r2SCAN+rVV10 run on freestanding (11-20)-oriented film of wurtzite GaN (P63mc, 10 cation layers thick), at +2% biaxial strain, bare (remark: not checked against measurements) finished: σ_xx of the identically strained bulk (x ∥ 5.29 Å in-plane lattice vector, tensile > 0) = 8.47 GPa, σ_22 for bulk material strained to match the film (axis 2 in-plane and perpendicular to the 5.29 Å cell edge, tension positive) = 7.28 GPa, unsigned in-plane shear stress of the strain-matched bulk in the direction of the 5.29 Å cell edge = 0.00 GPa, σ_surf along the 5.29 Å cell vector (tension-positive convention) = -1.50 N/m, in-plane surface stress normal to the 5.29 Å lattice vector (positive = tensile) = -1.59 N/m, magnitude of the surface shear stress along the 5.29 Å cell edge = 0.00 N/m
B2GP-PLYP-D3(BJ)//ωB97X-D3(BJ) run on reaction SiH2(NCO)(g) + e⁻ → SiH(NCO)⁺(g) + H(g) + 2e⁻ (remark: not checked against measurements) finished: thermochemical threshold E_th(0 K) = 11.22 eV
PBE0-D3(BJ)//ωB97X-D3(BJ) run on reactant complex of the gas-phase oxidative addition Rh(C2H4)(acac) + SiH2Cl2 → Rh(SiH2Cl)(C2H4)(acac)Cl, singlet; acac: acetylacetonate (remark: not checked against measurements) finished: 298 K enthalpy referenced to the isolated reactants = -183.7 kJ/mol
r2SCAN+rVV10 run on HfF4(100), ligand transfer F* + Hhfac → hfac* + HF, which hands hfac to a top Hf atom (originally bonded to 6 F), 1.52 nm² cell finished: Bader charge of the reacting Hf atom at the transition state = 2.93 e, Bader charge of the reacting F atom at the transition state = -0.72 e, Bader charge of the reacting H atom at the transition state = 0.69 e
r2SCAN+rVV10 + SOC run on Au adatom defect on a suspended 1T-PtSe2 monolayer (remark: such values missed their lab check) finished: transition level ε(+/0) measured from the VBM = 0.22 eV, transition level ε(+/0) measured down from the CBM = 1.17 eV, absolute (+1/0) transition level (vacuum level = 0) = -5.53 eV
r2SCAN run on amorphous In-Zn-O with In:Zn = 2:1, In atom (bonded to 6 O; 3.51 Å from the defect) at interstitial H (charge +1; as a hydroxyl; nearest metals Zn at 2.7 Å, In at 2.7 Å, In at 2.9 Å, Zn at 3.0 Å and In at 3.2 Å) (remark: not checked against measurements; a learned potential made the glass; without the cell's charged background, about 0.2 eV higher per unit of positive charge; with the core hole its sign may differ) finished: initial-state In 1s core-level binding energy shift relative to the In average in the defect-free film = -0.36 eV, defect-induced initial-state shift in the In 1s binding energy of the same atom = 0.09 eV
transition-state theory on PBEsol with r2SCAN+rVV10's prefactor run on single Mo atom adsorbed on a pseudomorphic Ir bilayer on Ru(0001) (remark: not checked against measurements; the added element's arrangement is assumed) finished: adatom hop rate per path along the easy diffusion direction at 25 °C = 78 s⁻¹, adatom hop rate per path along the easy diffusion direction at 100 °C = 11000 s⁻¹, adatom hop rate per path along the easy diffusion direction at 250 °C = 3.1e+06 s⁻¹, adatom hop rate per path along the easy diffusion direction at 400 °C = 7e+07 s⁻¹
ωB97M-V//ωB97X-D3(BJ) run on gas-phase dissociation NbMe3 → NbMe2 + CH3 (remark: not checked against measurements) finished: bond dissociation energy at 0 K = 2.80 eV
r2SCAN+rVV10 run on hydroxylated m-ZrO2(-111) with 4.5 bridging OH/nm², reaction O-H* + MoOCl4 → O-MoOCl3* + HCl, 1.33 nm² cell (remark: not checked against measurements) finished: ΔE_r for non-interacting reactants going to non-interacting products = -2.33 eV
r2SCAN+rVV10 run on CF2 adsorption complex on clean Ir(111), coverage 0.98 per nm², intact finished: E_def,surf = 0.24 eV, deformation energy of the adsorbate = 0.11 eV, ΔE_int of the deformed adsorbate and slab = -3.31 eV, nonlocal correlation contribution to the adsorption energy (dispersion) = -0.25 eV, change in zero-point energy upon adsorption = 0.07 eV, maximum harmonic frequency of the adsorbate = 1042 1/cm
ωB97M-V//ωB97X-D3(BJ) run on electron-attachment-induced NH2 loss from gas-phase La(NH2)3 giving La(NH2)2⁻ (remark: not checked against measurements) finished: thermochemical threshold E_th(0 K) = 3.48 eV
HSE06 run on interstitial molybdenum within the layer of free-standing single-layer 2H-WSe2 (remark: the same atoms are lower as another defect; such sites, shapes and spins missed their lab check) finished: total spin magnetization for charge state +2 = 0.0 μ_B, Mo–W bond length to the nearest neighbor (q = +2) = 2.42 Å, Bader charge on Mo (q = +2) = 0.76 e, total spin magnetization for charge state +1 = 1 μ_B, Mo–Se bond length to the nearest neighbor (q = +1) = 2.50 Å, Bader charge on Mo (q = +1) = 0.80 e
B3LYP-D4/C-PCM run on first intermediate in the cleavage of the In–Sb bond of the InSb cluster model In(OH)2(H2O)-SbH2 by HCl in aqueous solution, 3 further explicit waters, etchant at 1 mol/L, its parts already together, a path on which the metal first binds the new group; at this point: with the bond whole and a new group other than water on the metal finished: distance between the central In and the leaving Sb = 2.780 Å, In-Cl bond length (entering group) = 2.471 Å, angle between the newly bound group and the leaving group at the reaction center = 123 deg
PBEsol run on w-GaN:Sc with Sc at 37.5% of cation sites, stress-free, one quasi-random Ga30Sc18N48 cell, uniform polarization reversal through the layered hexagonal structure (remark: not checked against measurements) finished: ferroelectric switching barrier = 148.9 meV per formula unit, ΔE between final and initial polarization states, E_final − E_initial, with dopants kept on their original sites = -0.7 meV per formula unit
TASK on r2SCAN geometries run on 4H-SiC (P63mc) with Ge on 1.56% of the Si sites (7.6×10²⁰ cm⁻³), periodic array of neutral dopants, site beside 4 C (hexagonal), at the undoped r2SCAN lattice, site symmetry 3m, no spin-orbit coupling (remark: the same calculation in HSE06 missed its lab check; another form is close in energy, and other methods may prefer it) finished: calculated energy gap change due to doping, between the band edges of host character = 0.007 eV
ωB97X-D3(BJ) run on gaseous Mo(iPrCp)2⁺, quartet, cation of: bis(isopropylcyclopentadienyl)molybdenum finished: Hirshfeld charge q(Mo) = 0.59 e, Hirshfeld charge on each isopropylcyclopentadienyl ligand = 0.21 e, net Hirshfeld spin population at the Mo site = 2.57, Hirshfeld spin population on each isopropylcyclopentadienyl ligand = 0.21
HSE06 (partly with r2SCAN force constants) + T-matrix and Boltzmann transport run on β-silicon nitride (P63/m), Ta incorporated on the Si sublattice, charge +1, no free-carrier scattering, 1e20 defects/cm³ (remark: the same calculation in r2SCAN missed its lab check on dopants that give free carriers; the defect's scattering is probably a little low; this method makes the pure crystal's conductivity far too high) finished: lattice thermal conductivity perpendicular to the c axis at room temperature = 45.6 W m-1 K-1, lattice thermal conductivity along the c axis at room temperature = 87.8 W m-1 K-1
HSE06 on r2SCAN geometries run on amorphous 1:1:4 indium-gallium-zinc oxide, Zn atom (bonded to 4 O; 3.87 Å from the defect) at an O vacancy holding two H (charge 0; as two H on metals; the missing O was bonded to 4 Zn; nearest metals Zn at 1.9 Å, Zn at 2.0 Å, Zn at 2.1 Å, Zn at 2.1 Å and Zn at 3.7 Å) (remark: such values missed their lab check; a learned potential made the glass; includes a lasting rearrangement of the glass) finished: zinc-67 quadrupolar coupling C_Q = 34.9 MHz
ωB97M-V/SMD//B3LYP-D4 run on second transition state in the aqueous cleavage of the Si-O bond of Si(OH)3-OH by acid hydrolysis with H3O⁺, 3 further explicit waters, etchant at 1 mol/L, associative path; at this point: Si-O breaks and H transfer finished: WBI of the Si–O bond to the leaving group = 0.33, charge of the central Si in Knizia's intrinsic atomic orbital scheme = 1.91 e, IAO-derived partial atomic charge on the O being displaced = -0.70 e
DD-PBE0 run on substitutional chlorine impurity (Cl_O) in amorphous In-Ga-Zn-O of composition In:Ga:Zn = 5:1:6 (remark: a learned potential made the glass; not checked against measurements) finished: site-to-site spread (1σ) in the reaction energy of filling V_O from ½Cl2 (empty q = 0, filled q = +1, E_F at the CBM) = 0.53 eV, site-to-site spread (1σ) in the reaction energy of filling V_O from ½Cl2 (empty q = +2, filled q = +1, E_F at the CBM) = 0.28 eV
scalar-relativistic Hartree-Fock run on free pair of neutral lithium and hafnium atoms, lowest electronic state found, classical scattering by the repulsive part of the potential, by centre-of-mass energy (remark: not checked against measurements) finished: momentum-transfer cross section at 100 eV = 2.18 Å², momentum-transfer cross section at 300 eV = 1.14 Å², momentum-transfer cross section at 1000 eV = 0.507 Å², momentum-transfer cross section at 3000 eV = 0.214 Å²
r2SCAN ΔSCF on r2SCAN+rVV10 geometries run on adsorbate-free Mo (110) facet, F atom (bonded to C, and to Mo of the surface; F-C 1.45 Å, F-surface Mo 2.34 Å; one of 2 alike) of intact adsorbed hexafluorobutadiene, coverage 0.89 per nm² (remark: not checked against measurements; at best metastable, as a reacted form is lower) finished: F 1s binding energy plus the adsorbate-free surface's work function, minus the 1s binding energy of F bonded to C in gaseous C4F6 at 1.31 Å from its heavy neighbor = -4.29 eV, initial-state part of the F 1s shift (relative to F bonded to C in gaseous C4F6, 1.31 Å from its heavy neighbour, after adding the adsorbate-free surface's work function) = -0.77 eV, final-state (screening) part of the F 1s shift (relative to F bonded to C in gaseous C4F6, 1.31 Å from its heavy neighbour, after adding the adsorbate-free surface's work function) = -3.52 eV
PBE0-D3(BJ)/SMD//B3LYP-D4 run on aqueous Si(OH)3-CH2SiH3 + OH⁻ reaction (Si-C bond broken, SiC or SiCO cluster model), 3 further explicit waters, etchant at 1 mol/L, associative path (remark: this method missed its lab check) finished: Gibbs free energy of activation ΔG‡ at 25 °C for the greatest climb from the reactants or any previously reached minimum = 103.2 kJ/mol, log₁₀(k_TST/s⁻¹) per bond (25 °C, [etchant] = 1 M) = -5.3
transition-state theory on ωB97M-V//r2SCAN+rVV10 run on dried a-SiO2 with strained, exposed Si sites and 1.4 free OH/nm², reaction Si3H8 → SiH2(SiH3)* + SiH3* (opening one of the surface's Si-O bonds), 1.45 nm² cell, gas at 10 Pa (remark: r2SCAN+rVV10 missed its lab check on sticking probabilities; one patch of a glass that a learned potential made; the slab has a lower form; with estimated vibrations) finished: log10 of the site-normalised net rate (s⁻¹) at 150 °C, parallel reactions not considered = -9.4, log10 of the site-normalised net rate (s⁻¹) at 250 °C, parallel reactions not considered = -7.9, log10 of the site-normalised net rate (s⁻¹) at 350 °C, parallel reactions not considered = -6.8, log10 of the site-normalised net rate (s⁻¹) at 450 °C, parallel reactions not considered = -6.0